SrMnRuP2 (I-4m2) by r2SCAN => average Bader volume per Sr atom 18.5 Å³, average Bader volume per Mn atom 11.4 Å³, average Bader volume per Ru atom 17.9 Å³, average Bader volume per P atom 21.9 Å³
RaAc2PdO5 (P4/mbm, No. 127) by r2SCAN => average Bader volume per Ra atom 27.4 Å³, average Bader volume per Pd atom 17.6 Å³, average Bader volume per Ac atom 20.1 Å³, average Bader volume per O atom 13.7 Å³
Ac2NTeF (I-4m2) by r²SCAN+rVV10 => average Bader volume per Ac atom 24.3 Å³, average Bader volume per N atom 18.2 Å³, average Bader volume per Te atom 44.9 Å³, average Bader volume per F atom 12.1 Å³
TiPdCu4 (F-43m, No. 216) by r2SCAN => average Bader volume per Ti atom 10.4 Å³, average Bader volume per Pd atom 17.9 Å³, average Bader volume per Cu atom 12.0 Å³